Task: estimate the r2SCAN result for a neutral Al_Au center in AlAu2Y3Mg3 [P-62m, hexagonal] (27 atoms/cell).
Answer: mean radial shift ⟨Δr⟩ of the defect's first neighbours (negative if inward) 0.037 Å and maximum host-atom displacement 0.070 Å

Q: What does PBEsol give for Pb substituting for Tl in ScTlGeBr6 [P312] (1 in 6)?
A: The total spin magnetic moment of the cell is 1 μB and the maximum site-projected spin moment is 0.133 μB.